Within WC, CrP (P63/mmc) is found to have an electronic density of states near the Fermi level (within about 0.2 eV) of 0.627 states/eV per atom and a Fermi velocity averaged over the Fermi surface of 3.495 10⁵ m/s.
Within LDA (VWN), vanadium diselenide (P-3m1) (remark: not the ground state) is found to have an electronic density of states near the Fermi level (within about 0.2 eV) of 0.788 states/eV per atom, a Fermi velocity averaged over the Fermi surface of 3.118 10⁵ m/s and a maximum local spin moment of 0.000 μ_B.
Within PBE+D3, silicon carbide (P-6m2) is found to have an electronic density of states near the Fermi level (within about 0.2 eV) of 0.284 states/eV per atom and a Fermi velocity averaged over the Fermi surface of 10.79 10⁵ m/s.
Within PBEsol, TiMoN2 (P-3m1) (using the ZrMoN2 cell parameters) is found to have an electronic density of states near the Fermi level (within about 0.2 eV) of 0.334 states/eV per atom and a Fermi velocity averaged over the Fermi surface of 3.059 10⁵ m/s.
Within SCAN, PtTe (R-3m) is found to have an electronic density of states near the Fermi level (within about 0.2 eV) of 0.448 states/eV per atom and a Fermi velocity averaged over the Fermi surface of 8.656 10⁵ m/s.
AgAl (R-3m) was studied in LDA, where its electronic density of states near the Fermi level (within about 0.2 eV) equals 0.331 states/eV per atom, its Fermi velocity averaged over the Fermi surface equals 9.200 10⁵ m/s, its shear modulus (VRH average) equals 33.00 GPa, its Young's modulus (Voigt–Reuss–Hill average) equals 90.60 GPa, its second-order elastic constant C11 equals 155.6 GPa and its second-order elastic constant C12 equals 108.7 GPa.
ScNbInC (P-6m2) was studied in r²SCAN, where its electronic density of states near the Fermi level (within about 0.2 eV) equals 0.302 states/eV per atom.
Hf2TiVN4 (Cmmm) was studied in RPBE, where its electronic density of states near the Fermi level (within about 0.2 eV) equals 0.397 states/eV per atom, its spin polarization ratio near the Fermi energy equals -6.27 % and its maximum local spin moment equals 1.383 μ_B.
PtNi3Si4 (Pm) was studied in PBE, where its electronic density of states near the Fermi level (within about 0.2 eV) equals 0.288 states/eV per atom.
Within r²SCAN, ZrSnS4 (Cmmm) is found to have an electronic density of states near the Fermi level (within about 0.2 eV) of 0.049 states/eV per atom.
simple cubic antimony was studied in PBE (remark: doubtful), where its electronic density of states near the Fermi level (within about 0.2 eV) equals 0.489 states/eV per atom.
Within LDA, CaCdO2 (P4/mmm) (on the lattice of CaCuO2) (remark: doubtful: the k-mesh, or the interpolation on it, may be too coarse) is found to have an electronic density of states near the Fermi level (within about 0.2 eV) of 0.144 states/eV per atom.
AgIn (P3m1) was studied in r²SCAN (remark: doubtful), where its electronic density of states near the Fermi level (within about 0.2 eV) equals 0.301 states/eV per atom.
MgLaHg2 (Fm-3m) (-1% uniaxial strain along [110]) was studied in PBEsol, where its electronic density of states near the Fermi level (within about 0.2 eV) equals 0.499 states/eV per atom and its Fermi velocity averaged over the Fermi surface equals 7.094 10⁵ m/s.
Within PBE, CoPdF4 (Cmmm) (+1.5% biaxial strain parallel to (001), zero out-of-plane strain) is found to have an electronic density of states near the Fermi level (within about 0.2 eV) of 1.194 states/eV per atom, a spin polarization ratio near the Fermi energy of -55.08 %, a maximum local spin moment of 2.609 μ_B, a strain energy of 2.577 meV atom⁻¹ and a mean biaxial stress (tension positive) of 2.664 GPa.
LaNi2Si2 (I4/mmm) was studied in PBEsol, where its electronic density of states near the Fermi level (within about 0.2 eV) equals 0.772 states/eV per atom.
AuGaH4 (Cmmm) was studied in PBE+D3(BJ), where its electronic density of states near the Fermi level (within about 0.2 eV) equals 0.034 states/eV per atom.
Fe2CoMn (P4/mmm) was studied in PBE, where its electronic density of states near the Fermi level (within about 0.2 eV) equals 0.967 states/eV per atom, its Fermi velocity averaged over the Fermi surface equals 2.126 10⁵ m/s, its spin polarization ratio near the Fermi energy equals 22.27 % and its maximum local spin moment equals 2.412 μ_B.
NbRh (P4/mmm) was studied in rSCAN, where its electronic density of states near the Fermi level (within about 0.2 eV) equals 0.799 states/eV per atom and its Fermi velocity averaged over the Fermi surface equals 6.250 10⁵ m/s.
Ti2NbN3 (P-3m1) was studied in LDA (VWN), where its electronic density of states near the Fermi level (within about 0.2 eV) equals 0.450 states/eV per atom.
Ba2HfRuO6 (P4/mmm) (+0.8% biaxial strain in the (001) plane) was studied in r²SCAN (remark: not the ground state), where its electronic density of states near the Fermi level (within about 0.2 eV) equals 0.224 states/eV per atom, its spin polarization ratio near the Fermi energy equals -81.82 %, its maximum local spin moment equals 1.577 μ_B, its strain energy equals 1.313 meV atom⁻¹ and its mean biaxial stress (tension positive) equals 2.235 GPa.
HfCrSb2 (P-3m1) (using the TiCrSb2 cell parameters) was studied in PBEsol, where its electronic density of states near the Fermi level (within about 0.2 eV) equals 0.478 states/eV per atom, its Fermi velocity averaged over the Fermi surface equals 2.934 10⁵ m/s, its spin polarization ratio near the Fermi energy equals -4.03 % and its maximum local spin moment equals 2.170 μ_B.
Pt3PdGeSi3 (Pm) ((001) plane strained biaxially by +0.8%) was studied in RPBE, where its electronic density of states near the Fermi level (within about 0.2 eV) equals 0.256 states/eV per atom.
PtSn4 (Ccce) (uniaxially strained by +1.5% along [001]) was studied in PBE, where its electronic density of states near the Fermi level (within about 0.2 eV) equals 0.306 states/eV per atom.